First-principles data

TaNbVO6 in P4_2nm, spin-paired calculation; optPBE-vdW; N(E) within ~0.4 eV of E_F 0.483 states/eV per atom
W3MoTe8 in Cc; HSE06+D3(BJ); N(E) within ~0.4 eV of E_F 0.156 states/eV per atom
In4Pt4Co4Zr3Hf in P-43m, collinear uudd ordering; WC; N(E) within ~0.4 eV of E_F 0.675 states/eV per atom; largest atomic spin magnetic moment 1.325 μ_B
MoAl in I4_1/amd; r2SCAN; N(E) within ~0.4 eV of E_F 0.328 states/eV per atom; ΔE relative to C2/m -70.04 meV per atom
FeLaN2 in P3_121; PBEsol; N(E) within ~0.4 eV of E_F 0.678 states/eV per atom; spin polarization near the Fermi level -0.67 %; largest atomic spin magnetic moment 0.582 μ_B
TiHf3Se5Te3 in P3m1; r2SCAN+rVV10; N(E) within ~0.4 eV of E_F 0.258 states/eV per atom
TaTiO4 in P2/c; PBEsol; N(E) within ~0.4 eV of E_F 0.463 states/eV per atom; spin polarization near the Fermi level 55.34 %; largest atomic spin magnetic moment 0.713 μ_B
Cu2AgO4 in Imma; optPBE-vdW; N(E) within ~0.4 eV of E_F 0.458 states/eV per atom
Pt2Co7Y3 in R-3m; r2SCAN; N(E) within ~0.4 eV of E_F 0.852 states/eV per atom; spin polarization near the Fermi level -55.82 %; C11 169.3 GPa; C12 141.6 GPa; C13 87.64 GPa; C33 207.8 GPa
Fe2S3N in Cc; r2SCAN+rVV10; N(E) within ~0.4 eV of E_F 0.183 states/eV per atom; spin polarization near the Fermi level -65.03 %; largest atomic spin magnetic moment 0.474 μ_B; total energy with respect to the Pm-ordered phase -24.60 meV per atom
Y3Ni4Ge4 in Immm; r2SCAN; N(E) within ~0.4 eV of E_F 0.555 states/eV per atom
ScICl in P1, ε_biax = +1.5% in the (001) plane, all other strains zero; LDA (remark: doubtful: the average over energy may be far from the value at the Fermi level itself, and can even change the other way); N(E) within ~0.4 eV of E_F 0.730 states/eV per atom
Zr2NbSnS8 in P2/m; r2SCAN+D3(BJ); N(E) within ~0.4 eV of E_F 0.271 states/eV per atom; polycrystalline shear modulus in the Voigt-Reuss-Hill approximation 25.55 GPa; Hill Young's modulus E_H 62.77 GPa; Poisson's ratio ν_H in the Hill approximation 0.228
GaAl2Zn3Co6 in Cmmm; HSE12; N(E) within ~0.4 eV of E_F 0.253 states/eV per atom
PbSi5 in Fmm2; PBEsol; N(E) within ~0.4 eV of E_F 0.138 states/eV per atom
Mo4WCr7V2Ta2 in I-42m; HLE17; N(E) within ~0.4 eV of E_F 0.791 states/eV per atom
Ta2Bi2O7 in Fd-3m; PBEsol; N(E) within ~0.4 eV of E_F 0.535 states/eV per atom
Ni7CoSi2Ge2 in Pm; r2SCAN; N(E) within ~0.4 eV of E_F 0.437 states/eV per atom
MoPdSi in Pnma; LDA; N(E) within ~0.4 eV of E_F 0.738 states/eV per atom
Sr2YO3 in P-3m1, P3m1 order with 33% unlike pairs; HSE06; N(E) within ~0.4 eV of E_F 0.206 states/eV per atom
Pt9MnTa2 in P4/mmm; HSE06; N(E) within ~0.4 eV of E_F 0.186 states/eV per atom; spin polarization near the Fermi level 1.42 %; largest atomic spin magnetic moment 4.535 μ_B
Al7Cu2Pt5 in Cmmm, lattice parameters set to Ni5Cu2Al7 values; PBEsol; N(E) within ~0.4 eV of E_F 0.240 states/eV per atom
Rh6MnCuGa8 in I4/mmm; N12; N(E) within ~0.4 eV of E_F 0.428 states/eV per atom; spin polarization near the Fermi level -2.68 %; largest atomic spin magnetic moment 2.042 μ_B
IrCo2Mn3Si6 in C2/m; PBEsol; N(E) within ~0.4 eV of E_F 0.425 states/eV per atom; polycrystalline shear modulus in the Voigt-Reuss-Hill approximation 101.3 GPa; Hill Young's modulus E_H 267.4 GPa; Poisson's ratio ν_H in the Hill approximation 0.320; longitudinal acoustic velocity (polycrystalline average) 6.846 km/s; polycrystalline shear wave velocity 3.525 km/s